Computed values

| Crystal | Space group | System | Functional | Remark | Result |
|---|---|---|---|---|---|
| gas-phase dissociative ionization e⁻ + GaMe2(NHMe) → GaMe(NHMe) + CH3⁺ + 2 e⁻ | - | - | ωB97M-V//ωB97X-D3(BJ) | not checked against measurements | thermochemical onset at 0 K 13.02 eV |
| lone molybdenum adatom on a pseudomorphic Cu monolayer film on Ru(0001) | - | - | GGA-PBEsol | the same calculation in r2SCAN+rVV10 missed its lab check on metal adatoms; the adatom is metastable, as it's lower once it enters or rearranges the surface; it's partly embedded in the top layer; the added element's arrangement is assumed | adatom binding energy relative to the free atom (negative = bound) -4.220 eV |
| gaseous GeI3 | - | name: triiodogermyl radical | r2SCAN-D4//ωB97X-D3(BJ) | not checked against measurements; probably a little low, as the bonds to iodine come out too short | vertical electron affinity EA_v 2.86 eV; anion vertical detachment energy 3.85 eV |
| trimethylsilylated α-cristobalite SiO₂(101) (2.4 OSiMe3/nm², 2.4 OH/nm²) | - | N atom (in a molecule with no bond to the surface; bonded to 2 C; accepting an H bond from O) of intact adsorbed pyridine, coverage 0.61 per nm² | HSE06 ΔSCF on r2SCAN+rVV10 geometries | its lab check passed, but had no case like this; one of several forms of this termination | N 1s binding energy (referenced to the vacuum level of the adsorbate-free surface, calibrated to one measured line) 404.53 eV |
| gaseous Hf(OMe)4(PH3) | - | name: tetramethoxo(phosphine)hafnium | PBE0-D3(BJ)//ωB97X-D3(BJ) | not checked against measurements | IE_v 8.69 eV; adiabatic ionization energy (AIE) including structural rearrangement of the cation 7.50 eV |
| interstitial oxygen in a stack of amorphous SiO₂ sandwiched between TaN(001) electrodes with 4.0 more O atoms per nm² | - | 8.3 Å from the electrode's outer plane at interface 1, in the amorphous SiO2, 8.0×10¹³ per cm² | LAK | one site in one model; the defect moves or rebonds away from this site; includes a wider rearrangement of the stack; a lone defect's would differ; only one void was searched; not checked against measurements | formation energy with E_F at the electrode Fermi level, relative to O₂ molecules -3.61 eV |
| splitting of a free C₂F₅COF molecule into neutral CF₃CFCFO and F fragments | - | parent molecule: pentafluoropropionyl fluoride | B2GP-PLYP-D3(BJ)//ωB97X-D3(BJ) | not checked against measurements | bond dissociation energy D_0 4.52 eV |
| β-trisilicon tetranitride | P6₃/m | oxygen interstitial (Oᵢ), charge 0 | r2SCAN meta-GGA | such values missed their lab check; the frozen core may make Si's shifts 10 to 20% too large | initial-state chemical shift of the silicon 2p binding energy for one atom 1.8 Å from the centre of the defect, referenced to the perfect lattice 0.41 eV; Si 2p binding-energy shift from the defect-free crystal in the initial-state approximation (average of 2 atoms 2.5 Å from the defect center) 0.27 eV; initial-state chemical shift of the silicon 2p binding energy for one atom 2.9 Å from the centre of the defect, referenced to the perfect lattice 0.10 eV; Si 2p binding-energy shift from the defect-free crystal in the initial-state approximation (average of 2 atoms 3.2 Å from the defect center) -0.08 eV |
| Si₂H₆* → 2 SiH₃* on the Si-terminated PtSi(011) surface (b < a < c) | - | - | rev-vdW-DF2 | not checked against measurements | reaction energy with each species adsorbed separately -1.56 eV |
| Al2O3 on cation-terminated In0.5Ga0.5As(001) | - | O atom (bonded to 2 Al at 1.73 to 1.82 Å with an angle of 134°; 2.7 Å into the amorphous Al2O3 from the interface) in a stack | r2SCAN ΔSCF on HSE06 geometries | atoms' shifts narrowly missed their lab check; one small model of the interface; the alloy is an ordered stand-in | ΔBE(O 1s) vs. the amorphous Al₂O₃ interior mean -1.38 eV |
| Sn-substituted anatase TiO₂ (1 Sn on Ti sites per 8 formula units) | - | (101) film at +2% biaxial strain, space group Cm | GGA-PBEsol | not checked against measurements | calculated bandgap 2.21 eV |
| adsorbed cyclo[C(CHC)CHCHCHCH] on the Al-terminated RuAl(100) surface | - | - | rev-vdW-DF2 | - | minimum bond length from adsorbed-species carbon to surface aluminum 1.94 Å; minimum bond length from adsorbed-species carbon to surface ruthenium 2.21 Å; length of the longest C-C bond within the adsorbed species 1.47 Å |
| amorphous 4:1:1 indium-gallium-zinc oxide | - | In atom (bonded to 6 O; 4.00 Å from the defect) at an O vacancy (charge 0; the missing O was bonded to 3 In and 1 Zn; nearest metals In at 1.7 Å, In at 2.1 Å, Zn at 2.3 Å, In at 2.4 Å and Zn at 3.3 Å) | r2SCAN meta-GGA | not checked against measurements; a learned potential made the glass; it may ionize in a larger cell; with the core hole its sign may differ | initial-state In 1s core-level binding energy shift relative to the In average in the defect-free film -0.10 eV; In 1s binding energy shift in the initial-state approximation, relative to the same atom without the defect 0.05 eV |
| gaseous LiC10H28NOSi2, the monomer of Li2(hmds)2(C4H10O)2 (C4H10O has SMILES CCOCC) | - | from the crystal with space group P-4n2, 2 formula units per primitive cell | rev-vdW-DF2 | - | electric dipole moment 7.29 D |
| electron-impact cracking of ReO₂(NH₂) gas to ReO(NH₂)⁺ + O + 2e⁻ | - | - | PBE0-D3(BJ)//ωB97X-D3(BJ) | not checked against measurements | thermochemical onset at 0 K 14.94 eV |
| TS2 for cleavage of the In–P bond of the InP model cluster InCl₂(H₂O)-PH₂ by HCl in water | - | 3 further explicit waters, etchant at 1 mol/L, its parts already together, a path on which the metal first binds the new group; at this point: H transfer | ωB97M-V/SMD//B3LYP-D4 | - | Wiberg bond index of the In–P bond to the leaving group 0.73; partial charge on the central In from IAO population analysis 1.04 e; IAO-derived partial atomic charge on the P being displaced 0.04 e |